Relaxed structures from a DFT study of S on As's site at the As core of the 90° Shockley partial in AlAs (F-43m)

They can include metastable forms and reference structures, such as a clean host or a free molecule. Learned potentials proposed many of the starting structures, and made any amorphous part.

The defect in the dipole's cell (Al288As287S, charge -2, net moment 1 μB), relaxed in r2SCAN:
576
Lattice="19.6482 -19.728 0.0167 22.0094 19.728 -0.0284 0 0 16.0645" pbc="T T T"
As 20.438 -16.855 0.021
Al 22.735 -16.026 0.021
As 22.633 -13.565 0.013
As 15.694 -13.544 0.016
Al 18.015 -12.726 0.017
As 10.99 -10.27 0.023
As 17.979 -10.262 0.013
Al 20.301 -9.445 0.01
As 20.332 -6.983 0.009
As 27.194 -7.022 0
Al 22.653 -6.157 0.007
Al 29.498 -6.234 0.013
Al 8.606 -6.133 0.022
Al 15.711 -6.143 0.004
As 29.494 -3.799 0.011
As 8.513 -3.675 0.025
As 15.843 -3.687 0
As 22.78 -3.697 0.003
As 36.234 -3.725 0.025
Al 3.811 -2.87 0.017
Al 18.205 -2.863 0.007
Al 25.111 -2.869 0.005
As 18.58 -0.421 0.001
As 38.221 -0.412 -0.01
Al 28.023 0.317 0.027
Al 1.11 0.416 0.025
Al 7.933 0.401 0.046
Al 20.907 0.422 -0.001
Al 35.89 0.425 -0.004
As 21.203 2.877 0.001
As 35.504 2.876 0.004
Al 23.545 3.699 0.006
Al 37.82 3.72 -0.008
Al 16.688 3.769 0.002
As 30.677 6.065 0.026
As 16.752 6.213 0.005
As 23.643 6.164 0.002
Al 19.049 7.015 0
Al 25.981 6.965 0.01
Al 32.999 6.964 0.006
As 12.148 9.437 -0.011
As 26.003 9.436 0.002
As 19.06 9.468 0.002
Al 14.449 10.239 0.01
Al 21.364 10.288 -0.003
Al 28.332 10.257 0.012
As 14.416 12.683 0.034
As 21.316 12.748 -0.006
As 28.298 12.728 -0.002
Al 16.691 13.544 0.005
Al 23.626 13.565 -0.008
As 23.508 16.024 -0.016
Al 18.857 16.855 -0.01
Al 31.754 -2.955 0.087
S 31.675 -0.629 0.135
As 3.445 -0.421 0.081
Al 30.694 3.559 0.061
Al 13.97 0.623 0.256
Al 11.648 0.611 1.367
As 12.251 -3.578 1.864
As 10.97 2.938 1.927
As 16.985 -16.835 2.03
Al 19.295 -16.014 2.031
As 19.179 -13.555 2.024
As 26.069 -13.523 1.995
Al 14.51 -12.73 2.029
Al 21.488 -12.736 2.021
As 14.488 -10.254 2.02
As 21.447 -10.278 2.017
As 28.337 -10.267 1.998
Al 23.753 -9.45 2.016
Al 30.648 -9.49 2.009
Al 9.826 -9.413 2.037
Al 16.821 -9.431 2.023
As 30.626 -7.057 2.016
As 16.855 -6.965 2.026
As 23.771 -7 2.014
As 9.836 -6.916 2.027
Al 26.08 -6.189 2.012
Al 32.907 -6.225 2.046
Al 12.184 -6.064 1.958
Al 19.193 -6.15 2.02
As 5.028 -3.679 2.033
As 19.326 -3.689 2.024
As 26.162 -3.748 2.013
Al 21.672 -2.855 2.013
Al 28.45 -2.88 2.03
Al 35.094 -2.875 2.035
Al 14.694 -2.814 1.99
As 22.039 -0.408 1.999
As 34.789 -0.422 2.007
Al 17.538 0.415 2.034
Al 24.42 0.401 1.966
Al 39.342 0.439 1.992
As 31.954 2.732 2.047
As 4.231 2.869 2.009
As 17.769 2.877 2.008
As 24.721 2.861 1.996
Al 27.11 3.63 2.011
Al 20.076 3.709 2.01
Al 34.276 3.659 2.021
Al 6.493 3.757 1.97
Al 13.236 3.803 1.973
As 27.158 6.116 2.006
As 34.195 6.138 2.009
As 13.295 6.24 2.004
As 20.178 6.172 2.007
Al 29.509 6.914 2.038
Al 8.718 7.021 1.96
Al 15.601 7.008 2.011
Al 22.493 6.996 2.008
As 29.522 9.415 2.016
As 15.603 9.453 2.018
As 22.52 9.461 2.006
Al 17.898 10.275 2.008
Al 24.841 10.28 2.007
As 17.853 12.73 2.007
As 24.806 12.748 2.003
Al 20.146 13.56 2.001
Al 27.129 13.582 2.007
As 20.028 16.018 1.992
Al 22.318 16.85 1.991
As 22.008 19.307 1.995
As 32.853 -3.778 2.09
Al 7.353 -2.796 2.066
As 28.989 -0.532 2.052
As 15.264 -0.419 2.065
Al 32.38 0.276 2.149
Al 4.648 0.421 2.065
As 7.028 -0.346 2.187
As 11.79 -0.389 3.68
Al 11.194 -2.761 3.933
As 20.448 -16.851 4.039
Al 22.748 -16.024 4.038
As 22.635 -13.566 4.029
As 15.699 -13.545 4.035
Al 18.019 -12.727 4.033
Al 24.933 -12.737 4.02
As 10.99 -10.284 4.039
As 17.984 -10.266 4.027
As 24.887 -10.286 4.02
Al 27.19 -9.478 4.011
Al 13.312 -9.403 4.021
Al 20.305 -9.447 4.026
As 20.338 -6.988 4.024
As 27.183 -7.043 4.019
As 13.33 -6.911 3.999
Al 29.488 -6.272 4.029
Al 22.655 -6.155 4.022
Al 15.689 -6.119 4.031
Al 8.678 -6.017 4.037
As 29.475 -3.864 4.022
As 15.791 -3.652 4.04
As 22.778 -3.701 4.021
As 36.26 -3.73 4.02
As 8.708 -3.498 4.044
Al 3.789 -2.879 4.032
Al 25.103 -2.871 4.022
Al 18.175 -2.847 4.025
As 3.451 -0.424 4.028
As 25.451 -0.431 4.008
As 38.258 -0.406 4.004
Al 27.835 0.299 3.997
Al 1.131 0.421 4.018
Al 14.086 0.395 4.04
Al 20.912 0.422 4.024
Al 35.931 0.439 3.971
As 28.257 2.776 4.022
As 14.325 2.869 3.965
As 21.216 2.878 4.011
As 35.503 2.883 4.03
As 7.568 3.014 4.004
Al 16.623 3.697 4.006
Al 23.558 3.696 4.001
Al 37.818 3.721 4.015
Al 9.868 3.79 3.956
As 30.682 6.013 4.038
As 9.861 6.236 3.962
As 16.72 6.158 4.014
As 23.655 6.167 4.007
Al 32.994 6.946 4.019
Al 12.157 7.031 4.005
Al 19.025 6.983 4.012
Al 25.993 6.98 4.004
As 19.046 9.442 4.011
As 12.147 9.467 4.01
As 26.025 9.459 4.008
Al 14.449 10.261 4.021
Al 21.352 10.272 4.012
Al 28.359 10.296 4.013
As 14.417 12.705 4.032
As 21.307 12.733 4.009
As 28.358 12.79 4.008
Al 16.7 13.544 4.013
Al 23.615 13.555 4.008
As 23.493 16.014 4.002
Al 18.876 16.86 4.001
Al 31.72 -3.004 4.124
As 18.566 -0.405 4.08
Al 30.686 3.479 4.067
As 31.551 -0.591 4.283
Al 8.046 0.613 4.281
Al 10.367 0.604 5.389
As 10.983 2.938 5.941
As 19.178 -13.558 6.044
As 26.066 -13.524 6.042
Al 14.509 -12.728 6.039
Al 21.488 -12.738 6.039
As 14.487 -10.255 6.025
As 21.447 -10.278 6.035
As 28.338 -10.273 6.018
Al 30.645 -9.485 6.036
Al 9.825 -9.415 6.041
Al 16.82 -9.439 6.033
Al 23.754 -9.446 6.025
As 30.634 -7.053 6.041
As 16.857 -6.977 6.026
As 23.776 -6.994 6.03
As 9.834 -6.919 6.042
Al 19.192 -6.158 6.029
Al 26.087 -6.18 6.026
Al 12.18 -6.064 6.027
As 5.005 -3.711 6.031
As 19.32 -3.701 6.024
As 26.18 -3.736 6.032
As 12.239 -3.575 6.027
Al 21.659 -2.864 6.022
Al 28.482 -2.887 6.018
Al 35.123 -2.912 6.028
Al 7.316 -2.815 6.036
As 28.991 -0.519 5.971
As 34.905 -0.451 5.973
As 22.01 -0.418 6.025
Al 24.337 0.422 5.996
Al 39.369 0.433 6.012
As 4.221 2.872 6.036
As 17.745 2.873 6.019
As 24.696 2.875 6.013
Al 13.27 3.734 5.982
Al 20.066 3.697 6.014
Al 27.072 3.672 5.994
Al 34.279 3.67 6.05
Al 6.493 3.755 6.038
As 27.143 6.146 6.015
As 34.197 6.145 6.03
As 13.291 6.187 5.998
As 20.172 6.163 6.019
Al 29.497 6.926 6.02
Al 8.719 7.013 5.982
Al 15.59 6.994 6.018
Al 22.491 6.984 6.014
As 15.597 9.445 6.025
As 22.515 9.45 6.018
As 29.517 9.423 6.019
Al 17.898 10.26 6.018
Al 24.837 10.266 6.016
As 17.858 12.712 6.012
As 24.796 12.731 6.014
Al 20.148 13.556 6.017
Al 27.118 13.558 6.011
As 20.035 16.016 6.011
Al 22.326 16.852 6.015
As 22.055 19.315 6.019
As 16.98 -16.842 6.056
Al 19.293 -16.019 6.051
Al 32.927 -6.253 6.073
As 32.89 -3.819 6.107
Al 14.653 -2.791 6.066
As 6.751 -0.414 6.111
Al 4.479 0.41 6.077
Al 17.369 0.425 6.073
As 31.957 2.769 6.125
As 14.983 -0.344 6.188
Al 32.584 0.358 6.272
As 10.222 -0.407 7.687
Al 10.83 -2.788 7.942
Al 27.791 0.376 7.876
As 22.638 -13.561 8.048
Al 24.925 -12.699 8.037
As 17.974 -10.268 8.046
As 24.894 -10.252 8.035
Al 27.205 -9.452 8.025
Al 13.315 -9.434 8.036
Al 20.297 -9.448 8.042
As 13.356 -6.958 8.013
As 20.327 -6.987 8.042
As 27.217 -7.005 8.032
Al 22.647 -6.159 8.035
Al 29.525 -6.213 8.044
Al 15.705 -6.148 8.036
As 29.573 -3.765 8.035
As 36.266 -3.783 8.022
As 15.836 -3.69 8.032
As 22.762 -3.7 8.036
Al 18.195 -2.865 8.036
Al 25.085 -2.863 8.016
As 18.565 -0.422 8.028
As 25.425 -0.416 8.004
As 38.281 -0.428 8.024
Al 20.886 0.426 8.016
Al 35.966 0.396 7.961
As 28.212 2.829 8.011
As 7.632 2.876 8.018
As 21.2 2.879 8.027
As 14.407 3.02 8.017
Al 23.54 3.703 8.018
Al 37.802 3.711 8.038
Al 9.886 3.768 7.955
Al 16.69 3.77 8.029
As 30.652 6.077 8.044
As 9.856 6.21 7.984
As 16.751 6.215 8.03
As 23.641 6.167 8.028
Al 12.161 6.989 8.008
Al 19.051 7.013 8.029
Al 25.978 6.971 8.026
Al 32.981 6.953 8.032
As 12.151 9.426 8.013
As 26.001 9.439 8.029
As 19.058 9.467 8.031
Al 14.45 10.233 8.04
Al 21.364 10.282 8.028
Al 28.333 10.252 8.03
As 21.315 12.742 8.028
As 28.298 12.725 8.025
Al 16.707 13.501 8.023
Al 23.626 13.559 8.026
As 23.511 16.019 8.024
Al 18.875 16.835 8.023
As 20.445 -16.854 8.062
Al 22.741 -16.023 8.058
As 15.683 -13.554 8.052
Al 18.007 -12.732 8.051
As 10.983 -10.279 8.055
Al 8.605 -6.133 8.052
As 8.512 -3.675 8.056
Al 3.813 -2.873 8.054
As 3.458 -0.423 8.127
Al 1.129 0.417 8.085
Al 7.931 0.4 8.079
As 35.485 2.836 8.055
Al 30.616 3.579 8.072
As 14.418 12.676 8.066
Al 31.882 -3.022 8.182
Al 13.974 0.621 8.285
As 32.421 -0.617 8.632
Al 11.651 0.608 9.397
As 34.702 -0.603 9.812
As 12.25 -3.579 9.896
As 28.741 -0.47 9.938
As 26.068 -13.528 10.027
As 21.447 -10.277 10.048
As 28.332 -10.281 10.028
Al 30.648 -9.525 10.035
Al 23.754 -9.447 10.046
As 30.631 -7.099 10.035
As 23.775 -6.992 10.042
Al 26.086 -6.181 10.034
Al 12.183 -6.064 9.99
As 26.168 -3.725 10.025
Al 35.122 -3.025 10.037
Al 21.646 -2.86 10.041
Al 28.478 -2.931 10.025
Al 14.692 -2.814 10.023
As 21.964 -0.408 10.043
Al 24.305 0.43 10.003
Al 39.324 0.429 10.046
As 4.235 2.865 10.044
As 10.972 2.935 9.957
As 17.77 2.878 10.039
As 24.684 2.878 10.034
Al 34.185 3.57 10.045
Al 20.078 3.709 10.043
Al 27.06 3.669 10.03
Al 6.495 3.753 10.003
Al 13.238 3.799 10.004
As 27.14 6.142 10.041
As 34.144 6.074 10.036
As 13.297 6.235 10.035
As 20.179 6.173 10.041
Al 8.716 7.01 9.991
Al 15.603 7.001 10.041
Al 22.495 6.994 10.04
As 29.515 9.427 10.045
As 22.52 9.459 10.04
Al 17.9 10.266 10.044
Al 24.842 10.276 10.041
As 17.853 12.719 10.046
As 24.807 12.743 10.038
Al 20.146 13.55 10.038
Al 27.131 13.576 10.038
As 20.028 16.008 10.035
Al 22.318 16.845 10.031
As 21.996 19.302 10.045
As 16.986 -16.843 10.064
Al 19.295 -16.015 10.066
As 19.176 -13.557 10.057
Al 14.471 -12.767 10.058
Al 21.486 -12.736 10.053
As 14.468 -10.282 10.051
Al 9.824 -9.411 10.066
Al 16.804 -9.45 10.054
As 16.843 -6.979 10.058
As 9.835 -6.915 10.058
Al 32.92 -6.309 10.119
Al 19.18 -6.159 10.05
As 5.03 -3.684 10.069
As 19.306 -3.697 10.056
Al 7.354 -2.799 10.1
As 15.264 -0.419 10.1
Al 4.655 0.419 10.108
Al 17.539 0.416 10.069
As 31.752 2.76 10.131
Al 29.491 6.933 10.06
As 15.604 9.445 10.05
As 32.873 -3.882 10.214
As 7.032 -0.348 10.223
Al 30.999 0.388 10.346
As 11.792 -0.389 11.712
Al 27.684 0.388 11.941
Al 27.182 -9.497 12.039
As 27.167 -7.063 12.042
As 13.328 -6.914 12.031
Al 29.483 -6.347 12.04
Al 22.646 -6.162 12.048
As 29.456 -3.937 12.015
As 22.762 -3.704 12.043
Al 25.082 -2.88 12.032
Al 11.196 -2.761 11.966
As 25.369 -0.425 12.023
As 38.099 -0.419 11.988
Al 35.704 0.404 11.962
As 14.326 2.869 12
As 35.452 2.854 12.036
As 7.569 3.01 12.037
Al 16.625 3.694 12.04
Al 37.792 3.695 12.03
Al 9.869 3.784 11.988
As 9.86 6.228 11.994
As 16.721 6.156 12.047
As 23.652 6.173 12.049
Al 32.986 6.949 12.049
Al 12.157 7.018 12.039
Al 19.025 6.983 12.049
As 12.145 9.452 12.044
As 26.024 9.46 12.049
Al 21.352 10.27 12.049
As 21.306 12.731 12.047
As 28.359 12.79 12.042
Al 23.615 13.552 12.044
As 23.492 16.011 12.04
Al 18.856 16.855 12.031
As 20.452 -16.855 12.07
Al 22.75 -16.026 12.069
As 15.676 -13.569 12.061
As 22.632 -13.57 12.06
Al 18.002 -12.742 12.062
Al 24.929 -12.744 12.051
As 10.986 -10.283 12.068
As 17.974 -10.279 12.058
As 24.878 -10.295 12.05
Al 20.296 -9.455 12.055
Al 13.309 -9.406 12.051
As 20.33 -6.995 12.053
Al 15.686 -6.122 12.064
Al 8.679 -6.017 12.07
As 36.25 -3.75 12.082
As 15.787 -3.655 12.074
As 8.71 -3.499 12.078
Al 3.789 -2.882 12.067
Al 18.17 -2.849 12.063
As 3.445 -0.428 12.066
As 18.554 -0.405 12.125
Al 1.122 0.417 12.058
Al 14.088 0.395 12.075
Al 20.894 0.426 12.084
As 28.207 2.82 12.06
As 21.21 2.88 12.053
Al 30.619 3.592 12.138
Al 23.548 3.706 12.051
As 30.65 6.085 12.095
Al 25.989 6.982 12.055
As 19.045 9.444 12.052
Al 14.455 10.224 12.067
Al 28.357 10.298 12.051
As 14.428 12.659 12.101
Al 16.7 13.521 12.06
Al 31.672 -3.06 12.197
Al 8.051 0.611 12.315
As 31.129 -0.651 12.626
Al 10.371 0.604 13.423
As 28.877 -0.628 13.809
As 28.333 -10.279 14.049
As 26.127 -3.765 14.045
Al 28.441 -3.047 14.015
As 34.795 -0.454 14.042
Al 39.274 0.421 14.014
As 10.984 2.938 13.975
Al 13.27 3.734 14.017
As 13.291 6.187 14.035
Al 8.717 7.007 14.013
As 24.798 12.731 14.049
Al 27.119 13.558 14.046
As 20.02 16.027 14.044
Al 22.313 16.857 14.044
As 21.99 19.316 14.031
As 16.969 -16.847 14.066
Al 19.286 -16.026 14.072
As 19.169 -13.564 14.071
As 26.064 -13.528 14.074
Al 14.51 -12.727 14.07
Al 21.481 -12.745 14.069
As 14.487 -10.254 14.055
As 21.439 -10.285 14.065
Al 23.745 -9.458 14.056
Al 30.643 -9.499 14.069
Al 9.826 -9.413 14.076
Al 16.821 -9.439 14.065
As 30.62 -7.066 14.075
As 16.859 -6.977 14.058
As 23.759 -7.007 14.057
As 9.835 -6.917 14.075
Al 32.912 -6.268 14.113
Al 19.194 -6.157 14.061
Al 26.07 -6.213 14.053
Al 12.182 -6.063 14.059
As 5.007 -3.712 14.064
As 19.326 -3.7 14.057
As 12.241 -3.574 14.061
Al 21.667 -2.863 14.06
Al 35.089 -2.916 14.079
Al 7.318 -2.815 14.069
Al 14.653 -2.79 14.102
As 6.754 -0.415 14.144
As 22.03 -0.417 14.072
Al 4.482 0.409 14.106
Al 17.366 0.425 14.118
Al 24.363 0.424 14.069
As 31.957 2.784 14.135
As 4.222 2.871 14.068
As 17.744 2.874 14.056
As 24.694 2.876 14.063
Al 20.064 3.698 14.056
Al 27.068 3.659 14.078
Al 34.276 3.681 14.075
Al 6.493 3.753 14.07
As 27.145 6.136 14.067
As 20.172 6.164 14.056
As 34.196 6.152 14.055
Al 29.49 6.948 14.094
Al 15.593 6.983 14.057
Al 22.489 6.986 14.056
As 15.603 9.431 14.071
As 29.514 9.438 14.066
As 22.516 9.451 14.055
Al 17.897 10.266 14.06
Al 24.838 10.266 14.055
As 17.853 12.723 14.068
Al 20.143 13.564 14.052
As 32.861 -3.824 14.161
As 14.981 -0.343 14.226
Al 32.501 0.362 14.323
As 10.223 -0.407 15.721
As 13.361 -6.952 16.045
Al 10.831 -2.788 15.975
As 25.582 -0.434 16.002
Al 9.886 3.771 15.989
As 9.855 6.215 16.018
Al 12.16 6.997 16.044
Al 24.921 -12.705 16.068
As 24.886 -10.26 16.067
Al 27.196 -9.464 16.057
Al 13.323 -9.426 16.068
As 28.29 2.792 16.051
As 7.632 2.877 16.051
As 14.405 3.021 16.052
